Simulation summary

According to r2SCAN, PbBiOsO6 (P-31c) has a theoretical VBM-to-CBM gap of the insulating spin channel of 0.87 eV.

According to r2SCAN+rVV10, CsAs (P-62m, No. 189) has a Cs 5p orbital occupancy per atom of 5.9, a band center ε_5p − E_VBM of occupied Cs states of -9.84 eV, an As 4s orbital occupancy per atom of 1.7, a band center ε_4s − E_VBM of occupied As states of -10.26 eV, an As 4p orbital occupancy per atom of 3.9 and a band center ε_4p − E_VBM of occupied As states of -2.31 eV.

According to r2SCAN+rVV10, La2In5Bi5 (C2/m, No. 12) has an In 5p orbital occupancy per atom of 1.7, a Bi 6s orbital occupancy per atom of 1.7, a bismuth 6s band centre (filled states only, Fermi level at zero) of -10.72 eV, a Bi 6p orbital occupancy per atom of 3.2 and a bismuth 6p band centre (filled states only, Fermi level at zero) of -2.45 eV.

At the r2SCAN+rVV10 level, Ac6CdSi2S14 (P3, No. 143) shows a theoretical spin-orbit-corrected direct band-gap energy of 2.55 eV.